Calculated properties

Crystal & Symmetry & Functional & Result & lab value \\
\hline
monoclinic Ga2RuY8 & C2/m, #12 & r2SCAN & mean Bader basin volume (Y) 21.5 Å³; mean Bader basin volume (Ru) 43.3 Å³; mean Bader basin volume (Ga) 38.4 Å³ & - \\
orthorhombic CaTiO3 (calcium titanate) & Cmcm, #63 & HSE06 & theoretical band gap 3.66 eV & CaTiO3 (Pnma): band gap 3.6 eV (approximate) \\
monoclinic ScBi3Se6 & P2_1/m, #11 & r2SCAN+rVV10 & energy above hull 85 meV/atom; cohesive energy 3.54 eV/atom; density 6.95 g/cm³; formation energy with spin-orbit coupling -0.665 eV/atom & - \\
tetragonal InAgBa2 & P4/mmm, #123 & r2SCAN & volume 36.6 Å³ per atom & - \\